| Crystal | System | Theory | Remark | Smallest-magnitude principal component of A(²⁷Al) [MHz] | Aluminum-27 A-tensor principal value ranked second by magnitude [MHz] | Largest-magnitude principal component of A(²⁷Al) [MHz] |
|---|---|---|---|---|---|---|
| AlN | Si dopant on a N site, charge +1, spin 1, about Cs symmetry, nucleus: Al with 4 N at 1.86 to 1.93 Å, 4.7 Å from the atom with the most spin, mean of 2 alike | HSE06 | the isotropic part lacks core polarization | 4.46 | 4.67 | 7.48 |
| theta-Al$_2$O$_3$ | complex of an Al-site vacancy and an O-site vacancy, charge +2, spin 3/2, on the Al site with 4 O at a mean 1.77 Å and the O site with 3 Al at a mean 1.83 Å, about Cs symmetry, nucleus: Al with 4 O at 1.76 to 1.79 Å, 5.98 Å from the atom with the most spin, mean of 2 alike | HSE06 | the ground state is unsure; the isotropic part lacks core polarization | -4.01 | -4.92 | -5.14 |